{"compound": "Cs2IrCl6", "space_group": "Fm-3m", "method": "DFT (PBE)", "density of states within about 0.2 eV of the Fermi level [states/eV per atom]": 0.780, "spin polarisation near the Fermi level [%]": -93.39, "largest spin moment on one atom [μB]": 0.611}